## amorphous In-Ga-Zn oxide (In:Ga:Zn = 3:1:1), O atom (bonded to 1 In, 1 Ga and 2 Zn; 2.85 Å from the defect) at interstitial H (charge +1; as a hydroxyl; nearest metals In at 2.4 Å, Zn at 2.5 Å, Zn at 2.6 Å, In at 2.6 Å and In at 2.6 Å)
r²SCAN results
remark: not checked against measurements; a learned potential made the glass; without the cell's charged background, about 0.2 eV higher per unit of positive charge; with the core hole its sign may differ
O 1s binding energy shift in the initial-state approximation, relative to the O mean in the pristine film: 0.17 eV
initial-state ΔBE(O 1s) vs. the same atom without the defect: 0.13 eV

## Si/C co-substituted zinc-blende Al$_{0.75}$Sc$_{0.25}$N with cation-site Si and anion-site C fractions of 4.17% and 4.17% respectively, stress-free, one quasi-random Al34Sc12Si2C2N46 cell
DFT-LDA results
remark: not checked against measurements
relative energy with respect to the wurtzite phase: 92.3 meV per formula unit

## monoclinic HfO$_{2}$ (P2$_{1}$/c), substitutional W impurity at the Hf site neighboring the O vacancy, on the O site with 3 Hf neighbours at a mean 2.08 Å, net spin 3 μB at charge -1 and 2 μB at charge -2
DD-r²SCAN results
remark: the spin is unsure; the host also self-traps holes; such values missed their lab check
vertical emission energy for radiative hole capture at charge state -2: 4.42 eV
vertical excitation energy from the VBM to the defect level, initial charge state -1: 6.48 eV

## hydrogen-terminated Ge(001)-2×1 surface, reaction Si3H8(g) + H* → Si2H5* + SiH4(g) (exchange with a surface group; the molecule's Si atom gives one of its own H atoms to the leaving group, and takes the surface's) at a surface Ge atom, 2.56 nm² cell
r²SCAN+rVV10 results
remark: not checked against measurements
binding energy before reaction (negative if bound): -0.45 eV
ΔE$_{rxn}$ from the separated reactants to the separated products: -0.52 eV
E(adsorbed products) − E(separated reactants), before desorption: -0.69 eV
desorption energy of the gas-phase product: 0.18 eV

## formation of RhCl(PF3)* and PF3* from RhCl(PF3)2* on rhodium (111) precovered with CH3 at an areal density of 6.4 × 10¹⁴ cm⁻², 1.57 nm² cell
harmonic transition-state theory on r²SCAN+rVV10//rev-vdW-DF2 results
remark: the same calculation in rev-vdW-DF2 missed its lab check on clean surfaces' barriers; the barrier may be too high, as the path starts above the reactants' lowest state; any barrier to entering the layer is left out; the slab's lower magnetic state isn't used; may be too fast, as any rise to the separated fragments isn't counted
log10 of the reactive sticking coefficient at 300 °C, neglecting site blocking by the layer: 0.0

## O vacancy with added H near the interface of HfO$_{2}$/SiO$_{2}$ on Si(001) (model 2), 1.0 Å into the amorphous SiO2 from interface 1, the upper (001) face of Si against SiO2
r²SCAN results
remark: one site in one model; the same calculation in HSE06 missed its lab check
E$_{t}$ − E$_{v}$ (+1/0), Si: 0.16 eV

## amorphous oxide of In and Ga in the atomic ratio 1:5, In atom (bonded to 6 O; 3.89 Å from the defect) at an O vacancy (charge 0; the missing O was bonded to 1 In and 2 Ga; nearest metals Ga at 1.5 Å, Ga at 1.7 Å, In at 2.2 Å, Ga at 3.5 Å and Ga at 3.6 Å)
r²SCAN results
remark: not checked against measurements; a learned potential made the glass; with the core hole its sign may differ
In 1s binding energy shift in the initial-state approximation, relative to the In mean in the pristine film: -0.49 eV
initial-state ΔBE(In 1s) vs. the same atom without the defect: -0.05 eV

## Ru(CH3NC(CH3)NCH2) adsorbed on Al/Ru-terminated RuAl(110)
rev-vdW-DF2 results
shortest adsorbate-surface Ru-Ru bond length: 2.29 angstrom
minimum adsorbate–surface Ru–Al distance: 2.49 angstrom
minimum adsorbate–surface C–Ru distance: 2.17 angstrom
minimum adsorbate–surface H–Ru distance: 1.80 angstrom
minimum adsorbate–surface N–Al distance: 2.08 angstrom
minimum adsorbate–surface N–Ru distance: 2.30 angstrom

## H$_{3}$PO$_{4}$-mediated Si–O bond scission in the SiO$_{2}$ model cluster Si(OH)$_{2}$F-OSi(OH)$_{3}$ in water, no further explicit waters, etchant at 1 mol/L, associative path
ωB97M-V/SMD//B3LYP-D4 results
remark: this method missed its lab check
product complex (PC) electronic energy relative to infinitely separated reactants: -40.1 kJ/mol

## amorphous phase of In-Ga-Zn-O with 2:1:3 cation stoichiometry, O atom (bonded to 1 In and 3 Zn at 1.95 to 2.13 Å), defect-free, quenched sample 6
HSE06 on r²SCAN geometries results
remark: such values missed their lab check; a learned potential made the glass
¹⁷O C_Q: 2.67 MHz

## bare WC(0001), ending in W, ordered monolayer of the amine C10H6F17N (R-NH2 → RNH2*, R = 1H,1H,2H,2H-perfluorodecyl), 3.42 molecules per nm², 1 per cell
rev-vdW-DF2 results
remark: not checked against measurements
monolayer formation energy per molecule from the uncoated substrate and the vapor (negative values favorable): -1.97 eV
area-normalized reaction energy with respect to the uncoated substrate and the vapor (negative values favorable): -6.7 eV/nm²
substrate workfunction (WF) before SAM deposition: 5.16 eV

## HfO$_{4}$Zr (Pc), substitutional Ga impurity at the Hf site neighboring a substitutional W impurity at the Hf site, polar orthorhombic phase, Hf and Zr in alternate (001) planes, charge 0, spin 1/2, about C1 symmetry, nucleus: Zr with 7 O at 2.06 to 2.27 Å, 3.39 Å from the atom with the most spin
r²SCAN on HSE06 geometries results
remark: not checked against measurements
C$_{Q}$(⁹¹Zr): 30.6 MHz